First-principles data

At the r2SCAN + spin-orbit coupling level, VSrHO2 (P4/mmm) shows a magnetocrystalline anisotropy coefficient of -0.37 MJ/m³ and a MCA energy of -0.13 meV per magnetic atom.

According to r2SCAN + spin-orbit coupling, SrFe2P4 (I4/mmm) has a magnetocrystalline anisotropy coefficient of 0.056 MJ/m³ and a MCA energy of 0.021 meV per magnetic atom.

At the r2SCAN + spin-orbit coupling level, PtCo2Hf2 (P4/mbm) shows a magnetocrystalline anisotropy coefficient of -1.67 MJ/m³ and a MCA energy of -0.40 meV per magnetic atom.

According to r2SCAN + spin-orbit coupling, Au2Pd5Mn (I4/mmm) has a magnetocrystalline anisotropy coefficient of 0.14 MJ/m³ and a MCA energy of 0.11 meV per magnetic atom.

According to r2SCAN + spin-orbit coupling, CuPd3Fe2 (P4/mmm) has a magnetocrystalline anisotropy coefficient of -0.025 MJ/m³ and a MCA energy of -0.0064 meV per magnetic atom.

At the r2SCAN + spin-orbit coupling level, InFe2Y4Ge4 (C2/m) shows a magnetocrystalline anisotropy coefficient of 0.092 MJ/m³, a MCA energy of 0.064 meV per magnetic atom, a magnetic anisotropy field H_K of 0.89 T and a κ (magnetic hardness) of 1.31.

At the r2SCAN + spin-orbit coupling level, YCoSn (Pnma) shows a magnetocrystalline anisotropy coefficient of 0.068 MJ/m³ and a MCA energy of 0.027 meV per magnetic atom.

At the r2SCAN + spin-orbit coupling level, Ir2Rh3V3 (Immm) shows a magnetocrystalline anisotropy coefficient of 0.60 MJ/m³, a MCA energy of 0.41 meV per magnetic atom, a magnetic anisotropy field H_K of 7.5 T, a κ (magnetic hardness) of 4.33 and a theoretical maximum energy product of 8 kJ/m³.

At the r2SCAN + spin-orbit coupling level, Mn3As (Cmcm) shows a magnetocrystalline anisotropy coefficient of 0.024 MJ/m³ and a MCA energy of 0.0030 meV per magnetic atom.

According to r2SCAN + spin-orbit coupling, NbGdO4 (I41/a) has a magnetocrystalline anisotropy coefficient of 0.019 MJ/m³ and a MCA energy of 0.0093 meV per magnetic atom.

At the r2SCAN + spin-orbit coupling level, Ni3Mo2Si Laves phase shows a magnetocrystalline anisotropy coefficient of -0.38 MJ/m³.

According to r2SCAN + spin-orbit coupling, CrScNa2S4 (P2/m) has a magnetocrystalline anisotropy coefficient of 0.0045 MJ/m³ and a MCA energy of 0.0043 meV per magnetic atom.

At the r2SCAN + spin-orbit coupling level, VSiF6 (R-3) shows a magnetocrystalline anisotropy coefficient of -0.012 MJ/m³ and a MCA energy of -0.0068 meV per magnetic atom.

At the r2SCAN + spin-orbit coupling level, Pt6MoV (C2/m) shows a magnetocrystalline anisotropy coefficient of 0.50 MJ/m³ and a MCA energy of 0.38 meV per magnetic atom.

According to r2SCAN + spin-orbit coupling, Zr2Cr3Ir (Cmcm) has a magnetocrystalline anisotropy coefficient of 0.68 MJ/m³, a MCA energy of 0.14 meV per magnetic atom, a magnetic anisotropy field H_K of 7.5 T, a κ (magnetic hardness) of 4.07 and a theoretical maximum energy product of 10 kJ/m³.

According to r2SCAN + spin-orbit coupling, CoFe (Imma) has a magnetocrystalline anisotropy coefficient of 0.11 MJ/m³, a MCA energy of 0.0079 meV per magnetic atom, a magnetic anisotropy field H_K of 0.12 T and a theoretical maximum energy product of 213 kJ/m³. As measured, Fe0.5Co0.5 (alloy) has a magnetic anisotropy constant of -0.0068 MJ/m³ (293 K, K1; composition in %).

According to r2SCAN + spin-orbit coupling, LiFeCr4O8 (F-43m) has a magnetocrystalline anisotropy coefficient of -0.40 MJ/m³.

At the r2SCAN + spin-orbit coupling level, ZnNiCo2N (P4/mmm) shows a magnetocrystalline anisotropy coefficient of -0.68 MJ/m³ and a MCA energy of -0.11 meV per magnetic atom.

At the r2SCAN + spin-orbit coupling level, CuFeNb6 (I4/mmm) shows a magnetocrystalline anisotropy coefficient of 0.15 MJ/m³ and a MCA energy of 0.12 meV per magnetic atom.

At the r2SCAN + spin-orbit coupling level, Co2Fe3Ti4 (P-3m1) shows a magnetocrystalline anisotropy coefficient of 0.17 MJ/m³, a MCA energy of 0.025 meV per magnetic atom, a magnetic anisotropy field H_K of 0.82 T, a κ (magnetic hardness) of 0.89 and a theoretical maximum energy product of 53 kJ/m³.

According to r2SCAN + spin-orbit coupling, PdRu5V4 (P4/mmm) has a magnetocrystalline anisotropy coefficient of 0.0022 MJ/m³ and a MCA energy of 0.0010 meV per magnetic atom.

At the r2SCAN + spin-orbit coupling level, Pt8NiMn2 (C2/m) shows a magnetocrystalline anisotropy coefficient of 2.29 MJ/m³ and a MCA energy of 0.77 meV per magnetic atom.

At the r2SCAN + spin-orbit coupling level, CaMn6Ge6 (P6/mmm) shows a magnetocrystalline anisotropy coefficient of 0.15 MJ/m³, a MCA energy of 0.030 meV per magnetic atom, a magnetic anisotropy field H_K of 0.46 T, a κ (magnetic hardness) of 0.52 and a theoretical maximum energy product of 140 kJ/m³.

According to r2SCAN + spin-orbit coupling, Hf3VGa2N2 (P3m1) has a magnetocrystalline anisotropy coefficient of -0.49 MJ/m³ and a MCA energy of -0.35 meV per magnetic atom.

At the r2SCAN + spin-orbit coupling level, Fe3Ti2Sb2 (R3m) shows a magnetocrystalline anisotropy coefficient of 0.047 MJ/m³ and a MCA energy of 0.011 meV per magnetic atom.

According to r2SCAN + spin-orbit coupling, BaSc2Ni9 (R-3m) has a magnetocrystalline anisotropy coefficient of 0.043 MJ/m³ and a MCA energy of 0.0050 meV per magnetic atom.

At the r2SCAN + spin-orbit coupling level, Pt3Rh2Co (P21/m) shows a magnetocrystalline anisotropy coefficient of 0.77 MJ/m³, a MCA energy of 0.41 meV per magnetic atom, a magnetic anisotropy field H_K of 3.0 T, a κ (magnetic hardness) of 1.50 and a theoretical maximum energy product of 86 kJ/m³.

According to r2SCAN + spin-orbit coupling, Pt6Pd5V (Immm) has a magnetocrystalline anisotropy coefficient of 0.81 MJ/m³ and a MCA energy of 0.91 meV per magnetic atom.

At the r2SCAN + spin-orbit coupling level, Pt9Fe2Mg (P4/mmm) shows a magnetocrystalline anisotropy coefficient of -0.32 MJ/m³ and a MCA energy of -0.18 meV per magnetic atom.

According to r2SCAN + spin-orbit coupling, MnLiF5 (Pmmn) has a magnetocrystalline anisotropy coefficient of 0.0089 MJ/m³ and a MCA energy of 0.0048 meV per magnetic atom.

According to r2SCAN + spin-orbit coupling, IrCo6Fe5 (Cmmm) has a magnetocrystalline anisotropy coefficient of 0.022 MJ/m³ and a MCA energy of 0.0018 meV per magnetic atom.

At the r2SCAN + spin-orbit coupling level, In2FeZr6 (P-62m) shows a magnetocrystalline anisotropy coefficient of 0.078 MJ/m³ and a MCA energy of 0.095 meV per magnetic atom.